Computed values

| Formula | Symmetry | Case | Theory | Remark | Result |
|---|---|---|---|---|---|
| dissociation of adsorbed Al(CH<sub>3</sub>CH(CH<sub>2</sub>)CH<sub>3</sub>) into adsorbed Al and adsorbed CH<sub>3</sub>CH(CH<sub>2</sub>)CH<sub>3</sub> on the Al-terminated Al<sub>3</sub>Ti(110) surface | - | - | rev-vdW-DF2 | this method puts whole depositions too far uphill | energy of reaction with all species adsorbed separately 0.52 eV |
| wurtzite GaN | P63mc | O on N's site next to a vacancy of Ga, charge -2, atom: Ga with 1 O at 1.90 Å and 3 N at 1.92 to 1.95 Å, 1.9 Å from the defect | r2SCAN ΔSCF | such values missed their lab check, which had only other elements | Ga 2p XPS chemical shift relative to the defect-free host -0.36 eV; Ga 2p BE shift due to initial-state effects, relative to the perfect lattice -0.47 eV; final-state contribution to the Ga 2p core-level shift relative to the perfect crystal 0.11 eV |